{"formula": "cubic Co1 P1 Se1", "sg": "P2₁3", "xc": "r²SCAN", "a [Å]": 5.583, "density [g/cm^3]": 6.446, "mean nearest-neighbour (NN) spacing [Å]": 2.281, "shortest interatomic contact [Å]": 2.271, "experimental value": "Co1 P1 Se1 (pyrite type, high-pressure modification, Pa-3): density 6.29 g/cm³ (298 K, X-ray density)"}
{"formula": "tetragonal P1 W3", "sg": "I4̄2m", "case": "substitutional selenium impurity at the phosphorus site, 12.5% Se substitution", "xc": "r²SCAN", "a [Å]": 9.847, "c-axis lattice parameter [Å]": 4.842, "doped-site bond distance d_avg, averaged over the 8 nearest neighbours [Å]": 2.544, "ΔV/V (per-atom volumes) [%]": 0.887}
{"formula": "Ti2V2C3", "sg": "C2/m", "xc": "r²SCAN", "a [Å]": 10.07, "b-axis lattice constant [Å]": 3.025, "c-axis lattice parameter [Å]": 5.121, "density [g/cm^3]": 5.126, "mean nearest-neighbour (NN) spacing [Å]": 2.038, "angle β between the conventional lattice vectors a and c [deg]": 104.0}
{"formula": "hexagonal C2 Ta1 Ti3", "sg": "P6₃/mmc", "xc": "r²SCAN", "a [Å]": 3.024, "c-axis lattice parameter [Å]": 19.64}
{"formula": "monoclinic Al1 As2 In5 Sb4", "sg": "Pm", "case": "substitutional lead impurity at the indium site (site 1 of 5), on 1 of 10 sublattice sites", "xc": "r²SCAN", "a [Å]": 7.817, "b-axis lattice constant [Å]": 4.511, "c-axis lattice parameter [Å]": 11.05, "doped-site bond distance d_avg, averaged over the 4 nearest neighbours [Å]": 2.909, "ΔV/V (per-atom volumes) [%]": 1.913}
{"formula": "monoclinic Br6 Li2 U1", "sg": "C2/m", "xc": "PBEsol", "a [Å]": 6.949, "b-axis lattice constant [Å]": 11.68, "c-axis lattice parameter [Å]": 6.845, "density [g/cm^3]": 4.681, "mean nearest-neighbour (NN) spacing [Å]": 2.682, "angle β between the conventional lattice vectors a and c [deg]": 110.9}
{"formula": "monoclinic As3 Cd2 P1 Sn2", "sg": "C2", "case": "substitutional gallium impurity at the cadmium site, on 1 of 8 sublattice sites", "xc": "r²SCAN", "a [Å]": 13.31, "b-axis lattice constant [Å]": 6.089, "c-axis lattice parameter [Å]": 6.071, "doped-site bond distance d_avg, averaged over the 4 nearest neighbours [Å]": 2.486, "ΔV/V (per-atom volumes) [%]": -0.468}
{"formula": "monoclinic Ga1 Sn3 Ti2", "sg": "Pm", "xc": "r²SCAN", "a [Å]": 3.894, "b-axis lattice constant [Å]": 4.027, "c-axis lattice parameter [Å]": 7.812, "density [g/cm^3]": 7.300, "mean nearest-neighbour (NN) spacing [Å]": 2.832, "average bond length from Sn to its 12 closest atoms [Å]": 3.085}